DFT results

baddeleyite (ZrO2), C(O) center, at the 4e position, surrounded by 3 zirconium and 1 oxygen atoms averaging 2.21 Å away by r²SCAN (remark: this charge state isn't settled) => distance from the C atom to its nearest neighbour, O (charge +6) 1.27 Å, displacement of the C atom from the lattice site (charge +6) 2.28 Å, distance from the C atom to its nearest neighbour, O (charge +1) 1.42 Å, displacement of the C atom from the lattice site (charge +1) 1.01 Å
Br in place of one Si atom in the top plane of the Mo/Si-terminated tetragonal MoSi2(110) surface, relaxed Br position: off-site by rev-vdW-DF2 (remark: this method missed its lab check on pure metals) => substitution energy (Br taken from gaseous HBr minus ½ H2, Si returned to solid Si) -0.63 eV, segregation energy (from the like site 4.5 Å deep, negative if this site is favored) -4.45 eV